First-principles data

Compound	Symmetry	System	Theory	Remark	Result
stannite copper cadmium germanium selenide	-	gallium dopant on a germanium site, 1 in 4	r2SCAN+rVV10	doubtful: it includes the strain energy of another functional's geometry	energy of substitution -0.85 eV
ZrTiTa2Si8	Amm2	neutral H interstitial, 36-atom cell	GGA-PBEsol	doubtful: it relaxed to a cell whose proportions differ from the given one's by over 8%	density of states within about 0.4 eV of the Fermi energy 0.424 states/eV per atom
Sc₂HfPt₉	#123	neutral platinum monovacancy (site 4 of 4), 24-atom cell	r²SCAN	-	mean outward relaxation of the nearest neighbours around the defect -0.027 Å; greatest distance moved by any host atom 0.080 Å
ordered Mg₀.₇₅Cd₀.₂₅Te	#115	antimony dopant on a tellurium site (next to 2 Cd and 2 Mg), 1 in 16	GGA-PBEsol	doubtful	energy of substitution 1.93 eV